Computed values

According to r2SCAN, C2 Hf1 Ta1 [R-3m, no. 166] has a quadrupole coupling size (Ta) of 385 MHz, a highest NQR line (Ta) of 82.6 MHz, a field gradient Vzz (C) of -0.08 ×10²¹ V/m² and a field gradient's asymmetry (C) of 0.00.
According to r2SCAN, Al3 Fe1 Ge2 Y3 [P-62m, no. 189] has a states at the Fermi level of 0.094 per eV per atom.
At the r2SCAN shifted to the HSE06 gap with spin–orbit coupling level, I6 K2 Te1 [P2_1/c, no. 14] shows a refractive index at 589 nm (along b) of 3.43, a refractive index at 589 nm (nearly perpendicular to the bc plane) of 3.43 and a refractive index at 589 nm (at 5° from c) of 3.56.
According to r2SCAN+rVV10, Cd1 Se1 Te1 Zn1 [Cc, no. 9] has an electron density of states mass of 0.11 m_e, an effective density of conduction states at 300 K of 8.5e+17 per cm³, a distance to the next conduction band of 1.46 eV, a hole mass of 0.49 m_e, a hole density of states mass of 0.69 m_e and an effective density of valence states at 300 K of 1.4e+19 per cm³.
At the r2SCAN+U level, Li4Cr2(HPO4)3(PO4) [P1] shows an other spins edge below the valence band top of 3.34 eV and an other spins edge above the conduction band bottom of 0.91 eV.
According to r2SCAN+rVV10, Na2 Ra1 S4 Sn1 [I-42m, no. 121] has an electrons per atom (filled shells, Sn 5s) of 1.1, a band centre from the valence band top (filled shells, Sn 5s) of -7.69 eV, an electrons per atom (filled shells, Sn 5p) of 2.0, an electrons per atom (filled shells, S 3p) of 5.0 and a band centre from the valence band top (filled shells, S 3p) of -1.24 eV.
According to r2SCAN, Bi1 Ir1 S2 [R-3m, no. 166] has a bulk modulus of 97 GPa.
According to HSE06, C12H7N3OS [Cc, no. 9] has a calculated least direct gap of 3.91 eV and a calculated band gap with spin-orbit coupling of 3.89 eV.